formula & symmetry & case & experiment & method & calculated energy gap [eV] \\
\hline
MnCuTe2 & P-3m1 & - & - & PBE & 0.0 \\
cubic perovskite lead titanate & - & started as Pm-3m & - & GW (G0W0 from PBE) & 2.8 \\
Ge2SiN4 & P21/m & +1.5% biaxial strain in the (001) plane & - & LAK & 3.3 \\
tetragonal HfZrSi2O8 & I-4m2 & +3% biaxial strain in the (001) plane, other dimensions held & - & PBE & 4.6 \\
cubic germanium telluride & Fm-3m & - & GeTe (amorphous): optical gap 0.7 eV (298 K, Tauc gap) & HSE06@PBE & 0.8 \\
InGaS2 (indium gallium sulfide) & - & free-standing 2D crystal, on the lattice of InGaSe2 & - & PBE & 1.3 \\
orthorhombic lanthanum tantalate & - & +1.5% biaxial strain in the (001) plane & - & HSE06@PBE & 5.1 \\
trigonal In3GaAl2P6 (indium gallium aluminum phosphide) & P3m1 & +2.25% shear strain between [11-20] and [0001] & - & HSE06@PBE & 1.6 \\